a-InGaZnO4 cooled at a rate of 270 × 10¹² K/s, O atom (bonded to 2 In and 1 Ga; 3.05 Å from the defect) at interstitial H (charge +1; as a hydroxyl; nearest metals In at 2.6 Å, In at 2.7 Å, In at 2.8 Å, Ga at 2.8 Å and Zn at 2.9 Å) by LAK on r2SCAN geometries (remark: such values missed their lab check; a learned potential made the glass; includes a lasting rearrangement of the glass) → quadrupole coupling C_Q of ¹⁷O 5.02 MHz